{"compound": "AcSnGe (actinium tin germanide)", "space_group": "Cmmm, No. 65", "system": "(111) face", "method": "r²SCAN", "surface energy σ [J m-2]": 0.65}
{"compound": "YB3O6", "space_group": "P-1, No. 2", "method": "r2SCAN+rVV10", "calculated density [g/cm^3]": 3.65, "energy relative to competing phases [meV atom⁻¹]": 61, "cohesive energy E_c [eV/atom]": 6.99}
{"compound": "Sc4Zr4In intermetallic", "space_group": "I4/mmm, No. 139", "method": "r²SCAN", "remark": "the magnetic order is undecided", "largest atomic magnetic moment [μB]": 0.17, "spontaneous magnetization [T]": 0.00, "absolute spin polarisation at the Fermi level [%]": 0.00, "energy change from FM to the most stable non-FM ordering [meV per magnetic atom]": -3}
{"compound": "CsCuWTe4", "space_group": "I-4", "system": "neutral Cu vacancy, Cu-rich", "method": "r²SCAN", "formation energy [eV]": 1.19}
{"compound": "Ca4SnSe2S3", "space_group": "Cmcm", "system": "(010) surface", "method": "r²SCAN", "surface energy σ [J m-2]": 0.10}
{"compound": "W3TeS5", "space_group": "Pnma, No. 62", "method": "r²SCAN", "average volume per atom [Å³/atom]": 20.9}
{"compound": "Ag2CdSnSe2S2(001) surface", "space_group": "C2, No. 5", "method": "r2SCAN+rVV10", "ΔE_ads (molecularly adsorbed H2S, this calculation's functional) [eV]": -0.85}
{"compound": "CdAl", "space_group": "P63/mmc", "system": "face: (0 0 1)", "method": "r2SCAN+rVV10", "average surface energy of the equilibrium crystal shape [J m-2]": 0.67, "surface area fraction of the dominant form on the equilibrium crystal shape [%]": 38, "Wulff shape flatness": 1.6, "elongation ratio of the Wulff shape": 1, "E_form (5 nm NP) [eV/atom]": 0.176, "{0001} Wulff area fraction [%]": 38}
{"compound": "LiAgSiS3", "space_group": "Cc, No. 9", "system": "substitutional P on the S site", "method": "r2SCAN+rVV10, against HSE06's band edges", "acceptor transition level relative to the valence band maximum [eV]": 1.24, "deepest defect level measured from the nearest band edge [eV]": 1.24}
{"compound": "K9Sb3H5Br", "space_group": "P1, No. 1", "method": "r2SCAN+rVV10", "heat of formation [eV/atom]": -0.56}
{"compound": "α-HfW2O8(110) surface", "method": "r²SCAN", "surface energy σ [J m-2]": 0.71}
{"compound": "RhCu7Al6 intermetallic", "space_group": "P3m1, No. 156", "method": "r²SCAN", "calculated density [g/cm^3]": 6.33, "energy relative to competing phases [meV atom⁻¹]": 42, "cohesive energy E_c [eV/atom]": 4.22, "density of states at the Fermi energy [per eV per atom]": 0.22}
{"compound": "ScNi3 intermetallic", "space_group": "R-3m, No. 166", "system": "(10-17) face", "method": "r²SCAN", "surface energy σ [J m-2]": 2.25}
{"compound": "Mg2Mo2C (magnesium molybdenum carbide)", "space_group": "P-3m1, No. 164", "system": "(0001) face", "method": "r²SCAN", "surface energy σ [J m-2]": 0.74}
{"compound": "Sn3GeS8", "space_group": "P-3m1", "system": "(0001) surface", "method": "r2SCAN+rVV10", "ionisation energy I at the semilocal level [eV]": 6.91, "EA (semi-local DFT) [eV]": 5.53}
{"compound": "AcSi2 (actinium silicide)", "space_group": "P4_2/mmc, No. 131", "system": "(111) face", "method": "r2SCAN+rVV10", "surface energy σ [J m-2]": 0.93}
{"compound": "LiHgSn2P2", "space_group": "P-3m1", "system": "face: (0 0 1)", "method": "r2SCAN, with faces that a learned potential relaxed and DFT didn't", "E_form of a 5 nm particle from MLFF-relaxed slabs not re-relaxed in DFT [eV/atom]": -0.075}
{"compound": "TlSr2ScV2O10", "space_group": "P-1, No. 2", "method": "r²SCAN", "calculated density [g/cm^3]": 4.92, "energy relative to competing phases [meV atom⁻¹]": 15, "cohesive energy E_c [eV/atom]": 5.76}
{"compound": "Sc3CuZn2N", "space_group": "Fd-3m", "system": "interstitial He", "method": "r²SCAN", "He–host binding energy for a single guest atom [eV]": -1.53, "relaxation volume Ω_rel of an interstitial helium atom [Å3]": 2.2, "He-induced change in net cell magnetic moment (one atom added) [μB]": -2.75}
{"compound": "BiSc3(BO3)4", "space_group": "R-3", "system": "(0001) surface", "method": "r²SCAN", "surface energy σ [J m-2]": 0.83}
{"compound": "Sc5GeTa18S36", "space_group": "P312, No. 149", "method": "r2SCAN+rVV10", "shear modulus μ [GPa]": 67, "modulus of elasticity [GPa]": 163}
{"compound": "AgNi2SbTe2", "space_group": "P63/mmc", "method": "r²SCAN", "heat of formation [eV/atom]": -0.15}
{"compound": "LiGdGe30Te24Se8", "space_group": "Cm, No. 8", "method": "r2SCAN+rVV10", "heat of formation [eV/atom]": -0.17}
{"compound": "HfCoGa5 intermetallic", "space_group": "P4/mmm, No. 123", "method": "r²SCAN", "shear modulus μ [GPa]": 60, "modulus of elasticity [GPa]": 155}
{"compound": "BaLa3Ga4", "space_group": "Pmmm", "method": "r2SCAN+rVV10", "average volume per atom [Å³/atom]": 29.9}
{"compound": "Pt2Cu", "space_group": "C2/m", "system": "(310) surface", "method": "r2SCAN+rVV10", "WF [eV]": 5.52}
{"compound": "wurtzite ZnS", "system": "H at an interstitial site", "method": "the study of a defect (r2SCAN, against HSE06's band edges)", "E_f(defect) at E_F = (E_V + E_C)/2 for the most favorable chemical potentials [eV]": 2.12}
{"compound": "Ba3PbZrO7 (barium lead zirconium oxide)", "space_group": "I4mm, No. 107", "method": "HSE06", "calculated smallest direct band-gap energy E_g,dir [eV]": 3.16, "calculated band gap with SOC [eV]": 2.50, "calculated density [g/cm^3]": 6.98, "energy relative to competing phases [meV atom⁻¹]": 11}
{"compound": "In2BiSb (indium bismuth antimonide)", "space_group": "I-42d, No. 122", "method": "r2SCAN+rVV10", "elongation ratio of the Wulff shape": 1.01, "Wulff shape flatness": 1, "average surface energy of the equilibrium crystal shape [J m-2]": 0.50, "E_form (5 nm NP) [eV/atom]": 0.026, "Wadell sphericity of the Wulff polyhedron": 0.94}
{"compound": "Zr12O23 (zirconium oxide)", "space_group": "P1, No. 1", "method": "HSE06", "calculated bandgap [eV]": 2.06}
{"compound": "BaIn3NbMo11S12", "space_group": "Pm", "method": "r2SCAN+rVV10", "average volume per atom [Å³/atom]": 20.3}
{"compound": "AlTa2O6 (aluminum tantalum oxide)", "space_group": "P4_2/mnm, No. 136", "method": "r²SCAN", "shear modulus μ [GPa]": 131, "modulus of elasticity [GPa]": 336}